Computed values

| crystal | case | method | remark | result |
|---|---|---|---|---|
| the reaction Ru(C2H5)Cp(CO)2* → Ru(C2H4)Cp(CO)2* + H* on Ru(0001) precovered with 5.0 O per nm² | 1.59 nm² cell | r2SCAN+rVV10//rev-vdW-DF2 | the same calculation in rev-vdW-DF2 missed its lab check on clean surfaces' barriers | intrinsic activation energy of the surface step, from the adsorbed reactant 0.80 eV; transition-state energy referenced to the vapour-phase reactant -1.80 eV; change in transition-state energy from the clean surface, with both energies relative to the gas 0.80 eV |
| loss of one H atom from adsorbed CH3C(O)CHC(CH2)O to the Mo(321) surface, leaving CH2C(O)CHC(CH2)O* and H* | - | r2SCAN+rVV10//rev-vdW-DF2 | the same calculation in rev-vdW-DF2 missed its lab check | intrinsic activation energy of the surface step, from the adsorbed reactant 0.56 eV |
| the reaction CCCC* → CCC* + C* on Ir(111) | - | RPBE//rev-vdW-DF2 | - | intrinsic activation energy of the surface step, from the adsorbed reactant 1.10 eV |
| MoO2Br2(a) → MoO2Br(a) + Br(a) on Si-terminated t-MoSi2(112) predosed to a coverage of 12.1 O atoms/nm² | 1.24 nm² of surface per periodic cell | RPBE//rev-vdW-DF2 | the surface itself rearranges; the layer rearranges into a higher form than its reference, and a lower one may exist; it may split as it lands; the layer has a lower arrangement that the search missed; may include a further rebuilding of the surface | intrinsic activation energy of the surface step, from the adsorbed reactant 3.12 eV |
| the reaction CCHCHCHCCHCHC* → CCHCHCHC* + CHCHC* on Rh(111) precovered with 4.0 N per nm² | 1.01 nm² cell | r2SCAN+rVV10//rev-vdW-DF2 | the same calculation in rev-vdW-DF2 missed its lab check on clean surfaces' barriers; the layer rearranges into a higher form than its reference, and a lower one may exist; the slab's lower magnetic state isn't used | intrinsic activation energy of the surface step, from the adsorbed reactant 1.39 eV; reverse activation energy relative to the separately adsorbed products 1.13 eV; change in transition-state energy from the clean surface, with both energies relative to the gas 1.11 eV |
| decomposition of adsorbed SiHN(CH3)2 to adsorbed N(CH3)2 and adsorbed SiH on the W(110) surface | - | RPBE//rev-vdW-DF2 | - | intrinsic activation energy of the surface step, from the adsorbed reactant 0.18 eV |
| the reaction MoO2(HCl)NCl* → MoO2NCl* + HCl* on Mo/N-terminated β-Mo2N(001) | - | optB88-vdW//rev-vdW-DF2 | the same calculation in rev-vdW-DF2 missed its lab check; only an estimate, as no saddle converged | intrinsic activation energy of the surface step, from the adsorbed reactant 0.21 eV |
| the reaction chain-C6* → CCCC* + C2* on Co/Si-terminated CoSi(100) | chain-C6: a chain of bare carbon atoms | optB88-vdW//rev-vdW-DF2 | the same calculation in rev-vdW-DF2 missed its lab check; the barrier may be far too high, as the path may not begin at the reactant's lowest pose | intrinsic activation energy of the surface step, from the adsorbed reactant 1.21 eV |
| *CH2N → *HCN + *H on theta-CuAl2(001) (Al-terminated) | - | rev-vdW-DF2 | this method missed its lab check; the surface itself rearranges | intrinsic activation energy of the surface step, from the adsorbed reactant 1.29 eV |